Simulation summary

HSE06 on r2SCAN geometries gives an H atom (of a hydroxyl; nearest O at 0.973 and 2.30 Å; its O has Ga at 1.88 Å (which has 4 O), Zn at 2.10 Å (5 O), Zn at 2.23 Å (5 O)) at interstitial H (charge +1; as a hydroxyl; nearest metals Ga at 2.4 Å, Zn at 2.5 Å, Zn at 2.7 Å, Zn at 2.8 Å and Ga at 2.9 Å) in amorphous InGaZnO4 (remark: such values missed their lab check, which had only other elements; a learned potential made the glass; includes a lasting rearrangement of the glass) a ²H quadrupolar coupling constant (C_Q) of 0.275 MHz and an EFG asymmetry parameter η of 0.05.